According to r2SCAN meta-GGA, hexagonal ZrSiC2 (P63mc) has a theoretical band gap of 1.00 eV.
According to DFT (PBEsol), SrSnP2O8 (P-3) has a formation energy of -2.41 eV per atom.
At the vdW-DF-cx level, orthorhombic TiCoNi (Imma) shows a magnetic moment of 0.11 μB per atom.
According to r2SCAN meta-GGA, rhombohedral Al4P2AsSb (R3m) has a hole mass (harmonic mean over directions) of 0.285 m_e.
At the r2SCAN meta-GGA level, tetragonal lead diselenide (I4/mcm) (biaxial ε∥ = -0.75%, (001) plane) shows a strain normal to the (001) plane of 0.697 %.
According to PET-OMAD-S (machine-learned potential), half-Heusler TaCoSn (F-43m) (remark: without LO-TO splitting) has a highest zone-center phonon of 257 cm⁻¹.
According to HISS, orthorhombic Pb2MgSSe2 (Imm2) has a volume of 25.3 Å³ per atom.
At the HSE06 hybrid DFT level, CsMnSe2 (I-4m2) shows a lowest optical phonon at the zone centre (negative if imaginary) of 58.60 cm⁻¹.
At the rVV10 level, monoclinic tellurium disulfide (C2) ([001], [010] shear strain component = +4.5%) (remark: doubtful: it relaxed to a cell whose proportions differ from the given one's by over 8%) shows a lowest optical phonon at the zone centre (negative if imaginary) of 131.4 cm⁻¹.
According to DFT (PBEsol), monoclinic Au2Ga2TeSe3 (C2) has a highest zone-centre vibration of the computed cell of 232.3 cm⁻¹.
According to MACE-MPA-0 (machine-learned potential), BePb2S3 (Immm) has a lowest optical phonon at the zone centre (negative if imaginary) of -280.6 cm⁻¹.
According to MACE-MPA-0 (machine-learned potential), rhombohedral AgLi4NBr2 (R-3m) has a formation energy of -0.69 eV per atom.
According to HSE06 hybrid DFT, trigonal Zr3TiBi2Sb2 (P3m1) has a lowest optical phonon at the zone centre (negative if imaginary) of 69.87 cm⁻¹.
At the SevenNet-0+D3(BJ) (machine-learned potential) level, rhombohedral In2Ga2S3Se (R3m) (remark: without LO-TO splitting) shows a highest zone-center phonon of 311 cm⁻¹.
According to DFT (PBEsol), Mg3Al2O6 (R3m) (on the lattice of Mg3Ga2O6) (remark: without LO-TO splitting) has a highest zone-center phonon of 708 cm⁻¹.
At the PET-OMat-S+D3(BJ) (machine-learned potential) level, Hg3Zn3Se4Te2 (Cm) shows a lowest optical phonon at the zone centre (negative if imaginary) of 16.62 cm⁻¹.
At the MACE-MPA-0 (machine-learned potential) level, monoclinic RbNaIn2Br4 (P2/m) shows a lowest optical phonon at the zone centre (negative if imaginary) of -26.93 cm⁻¹.
According to SevenNet-0 (machine-learned potential), orthorhombic Zr6Cr3Ir2Pt (Cmmm) (remark: without LO-TO splitting) has a highest zone-center phonon of 247 cm⁻¹.
At the PBEsol+U level, rhombohedral BiFeB2O6 (R-3) (remark: not the ground state; doubtful) shows an electron effective mass of 2.06 electron masses.
At the DFT (PBEsol) level, tetragonal BaCa3Zn2 (P4mm) shows a density of states within about 0.2 eV of the Fermi level of 0.847 states/eV per atom, a shear modulus (Hill average) of 15.30 GPa, a Young's modulus (Hill average) of 37.65 GPa, an elastic constant C11 of 46.07 GPa, an elastic constant C12 of 10.99 GPa and an elastic constant C13 of 15.02 GPa.
At the HSE12s level, orthorhombic BaSrSnGe (Amm2) shows a theoretical band gap of 0.00 eV.
According to r2SCAN meta-GGA, tetragonal MoCu2 (I4/mmm) has a density of states within about 0.2 eV of the Fermi level of 0.592 states/eV per atom and a mean Fermi velocity of 5.528 10⁵ m/s.
According to r²SCANh, tetragonal hafnium titanate (I41/amd) (keeping the HfSiO4 lattice) has a theoretical smallest direct gap of 5.480 eV.
According to HSE06 hybrid DFT, monoclinic Sr4AsSe2I (P2/m) has a formation energy of -1.89 eV per atom.